{"compound": "amorphous InGaZnO₄ quenched at 3 K/ps", "system": "H atom (of a hydroxyl; nearest O at 0.988 and 1.87 Å; its O has Zn at 1.99 Å (which has 4 O), Zn at 2.07 Å (4 O), Zn at 2.08 Å (5 O)) at interstitial H (charge -1; as a hydroxyl; nearest metals Zn at 2.3 Å, Zn at 2.6 Å, Zn at 2.6 Å, In at 2.7 Å and Zn at 2.9 Å)", "method": "HSE06 on r2SCAN geometries", "remark": "such values missed their lab check, which had only other elements; a learned potential made the glass; metals trap two of the electrons, and in HSE06 such forms are almost never as stable as charge +1; includes a lasting rearrangement of the glass", "quadrupole coupling C_Q of ²H [MHz]": 0.228, "field-gradient asymmetry η": 0.07}
{"compound": "HCl adsorbed on Mo/Si-terminated tetragonal MoSi2(110)", "method": "rev-vdW-DF2", "remark": "this method missed its lab check; some starts fell apart, so it may be short-lived", "adsorption energy (negative if bound) [eV]": -0.51}
{"compound": "post-reaction complex for the gas-phase silyl transfer SiH₃N(CH₃)₂ + SiHCl₃ → SiH₃SiCl₃ + HN(CH₃)₂", "system": "multiplicity: singlet", "method": "ωB97X-D3(BJ)", "entropy at 298 K and 1 bar relative to the separated reactants [J/(mol K)]": -162.8, "total Hirshfeld charge on the first reactant's atoms [e]": -0.03}
{"compound": "ZB indium phosphide", "system": "oxygen incorporated on the phosphorus sublattice (O_P), charge state q = 0, spin S = 1/2, defect density 1×10²⁰ cm⁻³", "method": "HSE06 (partly with r2SCAN force constants) + T-matrix and Boltzmann transport", "remark": "the same calculation in r2SCAN missed its lab check; leaves out scattering by the defect's spin or reorientation", "mean phonon-defect scattering rate from the force-constant change alone (0.5 THz) [ns⁻¹]": 0.013, "mean phonon-defect scattering rate from the force-constant change alone (1 THz) [ns⁻¹]": 0.33, "mean phonon-defect scattering rate from the force-constant change alone (1.5 THz) [ns⁻¹]": 3.1, "mean phonon-defect scattering rate from the force-constant change alone (2 THz) [ns⁻¹]": 21, "mean phonon-defect scattering rate from the force-constant change alone (3 THz) [ns⁻¹]": 16}
{"compound": "dissociation of adsorbed H₂O into adsorbed OH and an adsorbed H atom on Si-terminated PtSi(011) (axes b < a < c)", "method": "optB88-vdW//rev-vdW-DF2", "remark": "not checked against measurements", "reaction energy (each species adsorbed separately) [eV]": -1.65}
{"compound": "Ga adatom on free-standing graphene with a H-passivated six-atom pore (one ring missing), one H on each of the 6 rim atoms", "method": "HSE06+rVV10 on r2SCAN+rVV10 geometries", "remark": "the same calculation in r2SCAN+rVV10 missed its lab check", "binding energy (at its deepest site, against the free atom, positive if bound) [eV]": 1.12, "energy relative to the free atom (at the transition state for passing through) [eV]": 0.76, "energy relative to an adatom on the pristine sheet (at its deepest site) [eV]": -0.12, "energy relative to an adatom on the pristine sheet (at the transition state for passing through) [eV]": 1.76}
{"compound": "Co(EtCp)2 adsorbed on Si-terminated CoSi2(111)", "method": "detailed balance with unit sticking on r2SCAN+rVV10//rev-vdW-DF2", "remark": "the same calculation in rev-vdW-DF2 missed its lab check on binding energies", "log10 of the desorption rate constant in s⁻¹ (200 °C)": -0.2, "log10 of the desorption rate constant in s⁻¹ (300 °C)": 3.2, "log10 of the desorption rate constant in s⁻¹ (400 °C)": 5.5}
{"compound": "clean Si₀.₅Ge₀.₅(100) p(2x2) slab with tilted dimers", "system": "recoil ejection of Si from the surface, kick 25° from the outward normal at a random open azimuth to the Si atom, which has 3 Si-Ge bonds to the surface and lies 0.88 Å below the highest atom, 1.22 nm² cell at 0 K", "method": "HSE06 on r2SCAN geometries", "remark": "not checked against measurements", "frozen-atom removal energy (to take neutral Si far away with every atom frozen) [eV]": 6.00}
{"compound": "AlCl(OH)₂⁻(g) → Al(OH)₂⁻(g) + Cl(g)", "method": "ωB97M-V//ωB97X-D3(BJ)", "remark": "not checked against measurements", "dissociation energy at 0 K [eV]": 4.01}
{"compound": "β-Si3N4(0001) with 6.0 NH2 and 6.0 NH per nm²", "system": "band of the N-H stretch of NH bonded to two Si (the higher in wavenumber of 2 such; one mode per cell) at the reacting site after the step N-H* + Hf(OMe)4 → N-Hf(OMe)3* + MeOH, 1.5 nm² cell", "method": "GGA-PBEsol", "remark": "the product may have lower forms", "mean length of the stretching bonds [Å]": 1.026}
{"compound": "single W adatom on Ta(110) with 0.25 ML In substituted into the top layer", "method": "transition-state theory on RPBE with r2SCAN+rVV10's prefactor", "remark": "not checked against measurements; the added element's arrangement is assumed; the prefactor is assumed, and may be tenfold off", "rate per path of exchange with a surface atom (25 °C) [s⁻¹]": 0.0073, "rate per path of exchange with a surface atom (100 °C) [s⁻¹]": 6.1, "rate per path of exchange with a surface atom (250 °C) [s⁻¹]": 13000, "rate per path of exchange with a surface atom (400 °C) [s⁻¹]": 930000}
{"compound": "RhCl adsorbed on Rh(111) already carrying 4.0 CO adsorbates per square nanometre", "system": "in-plane cell area 1.01 nm²", "method": "rev-vdW-DF2", "remark": "this method missed its lab check on clean surfaces", "formation energy (against Rh(s), HCl(g) and H2(g)) [eV]": 0.08, "change in adsorption energy from the clean surface (positive if weaker) [eV]": -0.15}
{"compound": "Mo(cyclo[CCHCHCHCHCH])/Mo(111)", "method": "optB88-vdW//rev-vdW-DF2", "remark": "the same calculation in rev-vdW-DF2 missed its lab check", "formation energy (against Mo(s), CH4(g) and H2(g)) [eV]": 4.68}
{"compound": "gaseous V(NEtMe)", "system": "name: (ethylmethylamido)vanadium", "method": "ωB97M-V without VV10//ωB97X-D3(BJ)", "remark": "not checked against measurements", "mean static electronic polarizability [Å³]": 19.9}
{"compound": "monoclinic hafnium oxide", "space_group": "P2₁/c", "system": "silver incorporated on the hafnium sublattice (Ag_Hf), ground-state configuration in each charge state", "method": "HSE", "remark": "not checked against measurements", "lowest principal value of the elastic dipole (positive if it expands the crystal) (charge -1, Fermi level at the valence band top) [eV]": 0.3, "middle principal value of the elastic dipole (positive if it expands the crystal) (charge -1, Fermi level at the valence band top) [eV]": 5.6, "highest principal value of the elastic dipole (positive if it expands the crystal) (charge -1, Fermi level at the valence band top) [eV]": 11.3}
{"compound": "N on O's site in amorphous In-Zn oxide (In:Zn = 5:1)", "system": "at an O site originally bonded to Zn at 1.86 Å, Zn at 1.98 Å, In at 2.04 Å", "method": "HISS", "remark": "a learned potential made the glass; not checked against measurements, and a related check on crystals missed; one site in one model", "transition level below conduction band (+1/-1) [eV]": 0.34, "transition level above valence band (+1/-1) [eV]": 2.47}
{"compound": "the gas-phase ligand exchange Al(CH3CH(CH3)O)(CH3)2 + SiH2Cl2 → Al(CH3CH(CH3)O)(CH3)Cl + SiH2ClCH3", "method": "ωB97M-V//ωB97X-D3(BJ)", "Eckart tunneling factor at the highest transition state (100 °C)": 1, "Eckart tunneling factor at the highest transition state (200 °C)": 1, "Eckart tunneling factor at the highest transition state (300 °C)": 1, "Eckart tunneling factor at the highest transition state (400 °C)": 1}
{"compound": "oxygen-deficient Pb-doped rutile TiO₂ (1 Ti-site Pb and 1 O vacancy in 16 f.u.)", "system": "space group Cm, lowest-energy configuration sampled, fully relaxed at zero pressure", "method": "DD-PBE0 on r2SCAN+rVV10 geometries", "remark": "not checked against measurements; the rutile cell is partly reconstructed; the rutile cell can't hold a distortion that may lower it", "calculated band gap [eV]": 3.23}
{"compound": "amorphous In-Ga-Zn oxide (In:Ga:Zn = 4:2:3)", "system": "Zn atom (bonded to 5 O; 2.59 Å from the defect) at an O vacancy holding one H (charge -1; as H on metal; the missing O was bonded to 3 In and 1 Zn; nearest metals In at 1.9 Å, In at 2.2 Å, In at 2.2 Å, In at 2.4 Å and Zn at 2.9 Å)", "method": "r²SCAN", "remark": "such values missed their lab check; a learned potential made the glass; it may ionize in a larger cell; metals trap two of the electrons, and in HSE06 such forms are almost never as stable as charge +1", "quadrupole coupling C_Q of ⁶⁷Zn [MHz]": 14.1, "field-gradient asymmetry η": 0.68}
{"compound": "a shorted capacitor of polar (Pca21) HfO2 (001) between IrAl(110) electrodes", "system": "8 cation planes thick, CsCl-type IrAl strained to fit the film, abrupt single-domain model, polarization counted from cubic fluorite", "method": "RPBE on r2SCAN+rVV10 geometries", "remark": "not checked against measurements; sensitive to the k-mesh", "out-of-plane electric field in the film (negative if it opposes the polarization) [MV/cm]": 0.1}
{"compound": "amorphous 1:3:2 indium-gallium-zinc oxide", "system": "In atom (with a share of the trapped electrons; neighbours O at 2.05, 2.23, 2.37 and 2.63 Å; nearest metal In at 2.90 Å; 1.44 Å from the defect) at an O vacancy holding one H (charge -1; as H on metal; the missing O was bonded to 2 In and 1 Ga; nearest metals In at 1.4 Å, In at 1.8 Å, Ga at 2.3 Å, Zn at 3.4 Å and Zn at 3.4 Å)", "method": "HSE06 on r2SCAN geometries", "remark": "such values missed their lab check, which had only other elements; a learned potential made the glass; metals trap two of the electrons, and in HSE06 such forms are almost never as stable as charge +1", "quadrupole coupling C_Q of ¹¹⁵In [MHz]": -445, "field-gradient asymmetry η": 0.36}
{"compound": "alpha-AlF3", "space_group": "R-3c", "system": "Ni on Al's site", "method": "r2SCAN with HSE06 band edges", "remark": "less sure for a partly filled d or f shell; the host's gap may be too narrow; this method missed its lab check", "transition level above valence band (+1/0) [eV]": 2.04, "transition level below conduction band (+1/0) [eV]": 8.48, "transition level above valence band (0/-1) [eV]": 3.86, "transition level below conduction band (0/-1) [eV]": 6.65}
{"compound": "H-adsorbed fcc Ir(100), 1 H atom per simulation cell", "system": "118 Å² surface supercell", "method": "r2SCAN + Boltzmann transport", "remark": "this method missed its lab check", "diffuseness 1 - p of electron scattering (share of drift momentum lost, 0 if specular)": 0.320, "added resistivity times thickness per surface of a thick film [μΩ cm nm]": 2.37, "diffuse-scattering cross-section per defect [Å²]": 6.3, "rise in resistivity times thickness over the clean surface's, scaled to one defect per nm² [μΩ cm nm]": 0.47}
{"compound": "hydrogen interstitial defect in a-Ga-Zn-O, Ga/Zn = 5/1", "system": "174-atom supercell, sample 1, E_F at the CBM, referenced to ½H₂", "method": "HSE", "remark": "a learned potential made the glass; the activation energy is too high, to judge by measurements", "lowest formation energy plus long-range migration barrier (charge +1) [eV]": 0.84}